r2SCAN+D4 gives Br2 O1 Se1 (P-1, #2) a computed minimum direct band gap of 2.85 eV. HSE06 predicts that LiScZrO4 (Pca21) has a computed minimum direct band gap of 5.73 eV. HSE06 predicts that Cs1 Rb2 Se2 Tl1 (Pmn21, #31) has a computed minimum direct band gap of 2.18 eV. HSE06 predicts that Br1 Ca1 Cl1 (Pnma, #62) has a computed minimum direct band gap of 5.58 eV. HSE06+D3 gives Ba1 Cl2 I2 Pb1 (P-4m2, #115) a computed minimum direct band gap of 3.60 eV, a density ρ of 5.05 g/cc and an E_hull (compound itself excluded from the hull) of 146 meV atom⁻¹. HSEsol gives Br4 I2 Te1 Tl2 (I4/m, #87) a computed minimum direct band gap of 2.67 eV, a computed band gap with SOC of 2.17 eV, a density ρ of 5.93 g/cc and an E_hull (compound itself excluded from the hull) of 8 meV atom⁻¹. HSE06 predicts that O2 Sb1 Tl1 (C2/c, #15) has a computed minimum direct band gap of 2.83 eV. HSE06 gives Si4BC4S (P-3m1) a computed minimum direct band gap of 3.26 eV.